First-principles data

Compound	Space group	Case	Functional	Remark	Result
Al₃In₅P₈	Cm	Vac_{In}⁰ (site 3 of 5), 32-atom cell	AM05	doubtful: the moment doesn't fit the electron count, so bands are partly filled on this k-mesh	net spin magnetic moment per cell 1.167 μB; highest spin magnetic moment among all atomic sites 0.507 μB
BaO₆RhTa	P312	Cl_{O}, 16.7% Cl	AM05	-	net spin magnetic moment per cell 1 μB; highest spin magnetic moment among all atomic sites 0.553 μB
Ruddlesden-Popper Ba2ZrO4	I4/mmm	Si substituting for O (next to 1 Zr), 1 in 20	r²SCAN+rVV10	-	net spin magnetic moment per cell 2 μB; highest spin magnetic moment among all atomic sites 0.925 μB
BaNi₄O₈	R3̄m	W_{Ni} (site 1 of 2), 25% W	r2SCAN meta-GGA	-	net spin magnetic moment per cell 4 μB; highest spin magnetic moment among all atomic sites 1.147 μB
TlCrF6	R-3	neutral Cr-on-Tl antisite, 32-atom cell	r2SCAN meta-GGA	-	net spin magnetic moment per cell 15 μB; highest spin magnetic moment among all atomic sites 2.864 μB
AlHfInZr	P4mm	Fe_{Al}, 1 in 8	GGA-PBEsol	doubtful	net spin magnetic moment per cell 0.871 μB
Bi₂CN₁₇	P1	middle pair	DFT-LDA	-	net spin magnetic moment per cell 2 μB; highest spin magnetic moment among all atomic sites 1.069 μB
Cd2SnO4	Pbam	Li substituting for Cd, 1 in 8	GGA-PBEsol	-	net spin magnetic moment per cell 0.953 μB; highest spin magnetic moment among all atomic sites 0.158 μB